| compound | space group | theory | bulk/shear modulus ratio | longitudinal speed of sound [km s⁻¹] | transverse acoustic velocity [km s⁻¹] | average sound velocity [km s⁻¹] | ΘD [K] | κL,min [W m⁻¹ K⁻¹] |
|---|---|---|---|---|---|---|---|---|
| YbMoO4Cl | P-1, No. 2 | DFT-r2SCAN | 2.44 | 4.46 | 2.30 | 2.57 | 298 | 0.76 |